Simulation summary

Q: What does r2SCAN+U give for triclinic NaAg₃Ru₂(SO₄)₆ in No. 2?
A: The total magnetic moment per atom is 0.00 μB/atom.

Q: What does r2SCAN+rVV10 give for cubic GaAl₄Se₈ in No. 216?
A: The total magnetic moment per atom is 0.00 μB/atom.

Q: What does r2SCAN+rVV10 give for rhombohedral CaMgSbCl in No. 166?
A: The total magnetic moment per atom is 0.00 μB/atom.

Task: estimate the r2SCAN+rVV10 result for tetragonal LaPt₂Ga₄ in No. 139.
Answer: total magnetic moment per atom 0.00 μB/atom

Task: estimate the r2SCAN+rVV10 result for monoclinic Ag₂GaCrSe₄ in No. 5.
Answer: total magnetic moment per atom 0.38 μB/atom

Task: estimate the r²SCAN result for monoclinic ordered GeTe₀.₂Se₀.₈ in No. 12.
Answer: total magnetic moment per atom 0.00 μB/atom

Q: What does r²SCAN give for Rb2MgZn2Si2H12 in R-3m?
A: The total magnetic moment per atom is 0.00 μB/atom.

Q: What does HSE06 give for rhombohedral KTlO₂ in No. 166?
A: The total magnetic moment per atom is 0.00 μB/atom.

Task: estimate the r²SCAN result for monoclinic Li₅V₁₂O₃₀ in No. 10 (remark: the magnetic order is undecided).
Answer: total magnetic moment per atom 0.09 μB/atom

Q: What does r2SCAN+rVV10 give for rock-salt PbTe?
A: The total magnetic moment per atom is 0.00 μB/atom.

Q: What does r²SCAN give for SrPd in Pm-3m?
A: The total magnetic moment per atom is 0.00 μB/atom.

Q: What does optB86b-vdW give for monoclinic TaSe₃ in No. 11?
A: The total magnetic moment per atom is 0.00 μB/atom.

Q: What does r2SCAN+rVV10 give for monoclinic BeAl₂SiO₆ in No. 5?
A: The total magnetic moment per atom is 0.00 μB/atom.

Task: estimate the r²SCAN result for orthorhombic MoGeSi in No. 63.
Answer: total magnetic moment per atom 0.00 μB/atom

Q: What does r2SCAN+D4 give for rhombohedral Hf₂(OH)₂C in No. 166?
A: The total magnetic moment per atom is 0.00 μB/atom.

Task: estimate the r²SCAN result for orthorhombic NiScTe₂ in No. 53.
Answer: total magnetic moment per atom 0.00 μB/atom

Task: estimate the r²SCAN result for tetragonal LaCo₂Al₉ in No. 141.
Answer: total magnetic moment per atom 0.00 μB/atom

Task: estimate the PBEsol result for tetragonal Pd₂IrO₆ in No. 136 (remark: the magnetic order is undecided).
Answer: total magnetic moment per atom 0.00 μB/atom

Q: What does r2SCAN+rVV10 give for SrGaSbO in R3m?
A: The total magnetic moment per atom is 0.00 μB/atom.

Task: estimate the r²SCAN result for hexagonal Mg₃Pt₃Au₂B in No. 189.
Answer: total magnetic moment per atom 0.00 μB/atom

Q: What does r²SCAN give for hexagonal Hf₂V₃Re in No. 194?
A: The total magnetic moment per atom is 0.00 μB/atom.

Task: estimate the r²SCAN result for trigonal Cs₂Ti₆O₆N₃ in No. 147.
Answer: total magnetic moment per atom 0.00 μB/atom

Q: What does r2SCAN+rVV10 give for Sr2Sn in P-62m?
A: The total magnetic moment per atom is 0.00 μB/atom.

Task: estimate the rev-vdW-DF2 result for monoclinic Cu₃Ga₇Al₄(NH₃)₄Te₂Se₁₆ in No. 5.
Answer: total magnetic moment per atom 0.00 μB/atom

Q: What does PBEsol give for Cu2Se in P43212?
A: The total magnetic moment per atom is 0.00 μB/atom.

Q: What does r²SCAN give for tetragonal Pd₄Sb in No. 87?
A: The total magnetic moment per atom is 0.00 μB/atom.

Q: What does r²SCAN give for trigonal Rh₃CuH in No. 164 (remark: the magnetic order is undecided)?
A: The total magnetic moment per atom is 0.11 μB/atom.

Task: estimate the r²SCAN result for orthorhombic Nb₄N₅ in No. 71.
Answer: total magnetic moment per atom 0.00 μB/atom

Q: What does r²SCAN give for hexagonal RbCrO₂ in No. 194?
A: The total magnetic moment per atom is 0.00 μB/atom.

Q: What does r2SCAN+rVV10 give for monoclinic Cs₂BeI₄ in No. 12?
A: The total magnetic moment per atom is 0.00 μB/atom.

Task: estimate the r2SCAN+rVV10 result for tetragonal NaLaOTe in No. 129.
Answer: total magnetic moment per atom 0.00 μB/atom

Q: What does r²SCAN give for orthorhombic RbAgZrSeS₂ in No. 62?
A: The total magnetic moment per atom is 0.00 μB/atom.